Compound & System & Method & Remark & Binding energy (positive if bound) relative to 2 separate atoms of interstitial H 6.5 Å into the orthorhombic Hf0.5Zr0.5O2 (Fermi level at the CBM of orthorhombic Hf0.5Zr0.5O2) [eV] \\
\hline
O-vacancy–2H complex near the interface of an orthorhombic Hf₀.₅Zr₀.₅O₂(100) layer on amorphous Al₂O₃ & 0.0 Å into the amorphous Al2O3 from interface 1 & DFT-r2SCAN & one site in one model; not checked against measurements & 1.10 \\